{"compound": "Ca7O2Sb3", "space_group": "I4/mmm, no. 139", "method": "HISS", "lowest optical-branch frequency at the BZ center (negative for an imaginary mode) [cm^-1]": 61.16}